crystal	space group	functional	result
SrHfPt	P4/nmm	r²SCAN	ε2^inter(3 eV) 5.8; ε2^inter(5 eV) 7.6
AgPdGaF6	P4_2nm	r²SCAN	Vzz at the Ag nucleus -1.80 ×10²¹ V/m²; ηQ(Ag) 0.61; Vzz at the Ga nucleus 1.22 ×10²¹ V/m²; ηQ(Ga) 0.81; magnitude of CQ(Ga) 5.04 MHz; Ga NQR frequency ν_NQR (highest line) 2.78 MHz
BaCrF6	C2/m	r2SCAN+U	magnetic moment per atom 0.25 μ_B/atom
BiGaTi2S6	P2_1/m	r²SCAN	stiffness coefficient c44 27.6 GPa; stiffness coefficient c55 15.8 GPa; stiffness coefficient c66 22.0 GPa; stiffness coefficient c15 2.6 GPa; stiffness coefficient c25 -0.9 GPa; stiffness coefficient c35 -4.2 GPa
Ba8Ag2Ge	Cm	r²SCAN	magnetisation μ0M 0.032 T; electron spin polarisation at εF 10 %
ZnNi2O4	Cm	r2SCAN+U shifted to the HSE06 gap	calculated absorption onset energy minus bandgap 0.39 eV; energy at which direct absorption first reaches 10 per micrometre 1.80 eV; direct-transition absorption coefficient α(589 nm) 19 per μm; maximum theoretical PV efficiency for a 0.5-micrometer-thick absorber (direct absorption only) 22.9 %
BaSrCu3CmO7	Pmm2	r²SCAN	calculated energy gap 0.00 eV
Li8Mn2Pa2O11	P1	r2SCAN+U	per-atom electron population of the occupied Mn(3d) states 5.2; occupied Mn 3d band center relative to the valence band maximum -2.63 eV; per-atom electron population of the occupied Pa(6d) states 1.7; occupied Pa 6d band center relative to the valence band maximum -4.39 eV; per-atom electron population of the occupied Pa(5f) states 1.6; occupied Pa 5f band center relative to the valence band maximum -2.83 eV
SrNi4Sn2	I4/mcm	r²SCAN	average Bader charge of Sr 1.34 e; average Bader charge of Ni -0.37 e; average Bader charge of Sn 0.06 e
La3Si2O	C2/c	HSE	calculated energy gap 0.00 eV
K2Ag2ThTe4	C2/m	r2SCAN+rVV10	hole effective mass along [010] 0.25 mₑ; hole effective mass along a 1.6 mₑ; hole effective mass perpendicular to the ab plane 5.9 mₑ
MgZrRhCu	F-43m	r²SCAN	dip position in the reflection spectrum 600 nm; reflectivity at the dip wavelength 37 %
Bi2GeO5	Pnma	r2SCAN shifted to the HSE06 gap	refractive index extrapolated to infinite wavelength 2.16; optical dielectric constant 4.66; real refractive index (589 nm) 2.23; Δn(λ → ∞) 0.086; refractive-index anisotropy at 589 nm 0.098; Abbe number (νd) 24
La2YRh4As3	P-4m2	r²SCAN	shear modulus of elasticity 35.0 GPa; elastic modulus 95.8 GPa; Poisson ratio 0.37; ρ 8.46 g cm⁻³; bulk modulus 123 GPa; elastic anisotropy index Aᵁ 1.9
Ta4Pt3S16	C2/m	HSE	calculated energy gap 0.00 eV
RbBa2Os3O12	R-3m	r²SCAN	Ba-5d N(EF) per eV per Ba atom 0.033; Os-5d N(EF) per eV per Os atom 0.34; O-2p N(EF) per eV per O atom 0.057